Calculated properties

compound, case, method, remark, result
RuCl2(CO)3(a) → RuCl2(CO)2(a) + CO(a) on Ru(0001) precovered with 7.9 × 10¹⁴ NH/cm², 1.02 nm² of surface per periodic cell, optB88-vdW//rev-vdW-DF2, "the same calculation in rev-vdW-DF2 missed its lab check on clean surfaces' barriers; the barrier may be too high, as the path starts above the reactants' lowest state; the layer rearranges into a higher form than its reference, and a lower one may exist", "transition-state energy referenced to the vapour-phase reactant -2.93 eV; change in transition-state energy from the clean surface, with both energies relative to the gas 1.62 eV"
the reaction MoO2I2* → MoO2I* + I* on Mo(110) precovered with 10.7 H per nm², 1.12 nm² cell, rev-vdW-DF2, this method missed its lab check on clean surfaces' barriers, "transition-state energy referenced to the vapour-phase reactant -4.45 eV; change in transition-state energy from the clean surface, with both energies relative to the gas 1.48 eV"
reaction N2H4* → 2 NH2* on Rh(211) precovered with 1.7 hfac per nm², "1.78 nm² cell, hfac: hexafluoroacetylacetonate", r2SCAN+rVV10//rev-vdW-DF2, the same calculation in rev-vdW-DF2 missed its lab check on clean surfaces' barriers; the layer has a lower arrangement that the search missed; the search may have missed a lower arrangement of the layer; any barrier to entering the layer is left out; the slab's lower magnetic state isn't used, transition-state energy referenced to the vapour-phase reactant -1.90 eV
H2O2* → 2 OH* on Cl-precovered Ir(111) (7.8 Cl/nm²), 1.03 nm² of surface per periodic cell, r2SCAN+rVV10//rev-vdW-DF2, "the same calculation in rev-vdW-DF2 missed its lab check on clean surfaces' barriers; the saddle has no imaginary mode on a rigid slab; the layer rearranges into a higher form than its reference, and a lower one may exist; the search may have missed a lower arrangement of the layer; any barrier to entering the layer is left out; the saddle is mainly another motion than the bond's breaking", transition-state energy referenced to the vapour-phase reactant -0.59 eV
reaction Ni(dmap)2* → Ni(dmap)* + dmap* on Al-terminated NiAl(100), dmap: 1-dimethylamino-2-propoxide, optB88-vdW//rev-vdW-DF2, the same calculation in rev-vdW-DF2 missed its lab check, transition-state energy referenced to the vapour-phase reactant -5.81 eV
fragmentation of surface-bound Al(CH3)3 into Al(CH3)2 and CH3 adsorbates on Al-terminated Al3Ti(110) after preadsorption of 15.0 × 10¹⁴ F atoms/cm², 1.4 nm² of surface per periodic cell, r2SCAN+rVV10//rev-vdW-DF2, the same calculation in rev-vdW-DF2 missed its lab check on clean surfaces' barriers; the layer has a lower arrangement that the search missed; the saddle has no imaginary mode on a rigid slab; the surface itself rearranges; may include a further rebuilding of the surface; any barrier to entering the layer is left out; the saddle is mainly another motion than the bond's breaking, transition-state energy referenced to the vapour-phase reactant -0.31 eV
reaction SiCl3N(C(CH3)(NCH3))(CH3)* ⟶ Me-amd* + SiCl3* on a NiSi(010) slab terminated by Ni and Si (cell axes ordered b < a < c), "Me-amd: N,N'-dimethylacetamidinate", optB88-vdW//rev-vdW-DF2, the same calculation in rev-vdW-DF2 missed its lab check; the saddle is mainly another motion than the bond's breaking, transition-state energy referenced to the vapour-phase reactant -0.57 eV
the reaction Ni(CO)4* → Ni(CO)3* + CO* on Si-terminated NiSi2(111) precovered with 5.2 CO per nm², 1.15 nm² cell, r2SCAN+rVV10//rev-vdW-DF2, the same calculation in rev-vdW-DF2 missed its lab check on clean surfaces' barriers; the surface itself rearranges; any barrier to entering the layer is left out, transition-state energy referenced to the vapour-phase reactant -0.05 eV